crystal & symmetry & case & theory & remark & result \\
\hline
Ce2NiSi3 & P-6m2 & +1.5% uniaxial strain along [11-20] & PBEsol & doubtful & electronic DOS in a window of about ±0.2 eV centered on the Fermi energy 1.031 states/eV per atom \\
Hf2N5NbZr2 & I4/mmm, No. 139 & - & rSCAN & - & electronic DOS in a window of about ±0.2 eV centered on the Fermi energy 0.300 states/eV per atom \\
Ag3Au3Sn2 & Pm, No. 6 & - & PBEsol & doubtful & electronic DOS in a window of about ±0.2 eV centered on the Fermi energy 0.312 states/eV per atom \\
rock-salt InSb & Fm-3m & - & PBE & - & electronic DOS in a window of about ±0.2 eV centered on the Fermi energy 0.623 states/eV per atom; average vF 9.827 10⁵ m/s \\